DFT results

## Eu2OsFe3 (P63/mmc)
PBE+U results
formation energy: 0.32 eV per atom

## PbHgSTe (R3m)
DFT (PBEsol) results
remark: doubtful: it includes the strain energy of another functional's geometry
formation energy: -0.12 eV per atom